## LiCd2Ge (F-43m)
DFT-r2SCAN results
density: 6.49 g/cc
E<sub>coh</sub>: 1.92 eV atom⁻¹
density of states at the Fermi level: 0.361 per eV per atom

## KSrBiZrO<sub>6</sub> (No. 216)
DFT-HSE06 results
magnetic moment per atom: 0.00 μB/atom

## SrBiO<sub>2</sub>I (No. 63)
HSE06, of the electrons alone, at long wavelengths results
n<sub>max</sub> − n<sub>min</sub>: 0.134
real part of the refractive index: 2.080

## Na2CuP (Cmcm)
DFT-r2SCAN results
theoretical VBM–CBM gap: 0.83 eV

## Ge<sub>4</sub>As<sub>2</sub>Te<sub>7</sub> (No. 166)
r2SCAN+rVV10 results
magnetic moment per atom: 0.00 μB/atom

## RbTh<sub>2</sub>PdAs<sub>3</sub> (No. 187)
derived from perturbation theory for the dielectric response (r2SCAN) results
greatest of the three principal refractive indices: 3.88
average Pd BEC: -1.30 e

## CuAg<sub>3</sub>Al<sub>9</sub> (No. 107)
r2SCAN+rVV10 results
heat of formation: -0.03 eV atom⁻¹

## Li<sub>2</sub>BaSrF<sub>6</sub> (No. 225)
DFT-r2SCAN results
optical dielectric constant: 2.42
frequency of the lowest-lying optical mode: -79 1/cm
highest Γ-point phonon frequency including LO–TO splitting: 536 1/cm